Simulation summary

Q: What does DFT-r2SCAN give for Ti5C4N [Cmcm]?
A: The B0 is 272 GPa.

Task: estimate the DFT-r2SCAN result for RhSn11Ge3SbO32 [C2/m].
Answer: B0 212 GPa

Q: What does DFT-r2SCAN give for Ta5Au4C3 [P-3m1]?
A: The B0 is 211 GPa.

Q: What does DFT-PBEsol give for Sm4RhSn4 [C2/m]?
A: The B0 is 79 GPa.

Q: What does r2SCAN+rVV10 give for tetragonal Pb₂Bi₂O₄Te [I4/mmm, tetragonal]?
A: The B0 is 49 GPa.

Task: estimate the DFT-r2SCAN result for MoPt2-type WPt₂.
Answer: B0 316 GPa

Task: estimate the r2SCAN+rVV10 result for orthorhombic ZnAl₄As₂Se₄ [C222, orthorhombic].
Answer: B0 56 GPa

Task: estimate the DFT-r2SCAN result for monoclinic V₅O₉ [C2/m, monoclinic].
Answer: B0 134 GPa

Task: estimate the DFT-r2SCAN result for trigonal ZrTe₂ [P3̄m1, trigonal].
Answer: B0 50 GPa

Task: estimate the DFT-r2SCAN result for BaSrCa4Ru8Si8 [P-42m].
Answer: B0 116 GPa

Q: What does DFT-PBEsol give for hexagonal PdAu₃Re₄N₈ [P6₃/mmc, hexagonal]?
A: The B0 is 285 GPa.

Task: estimate the DFT-r2SCAN result for monoclinic La₄Ir₁₁ [C2/m, monoclinic].
Answer: B0 182 GPa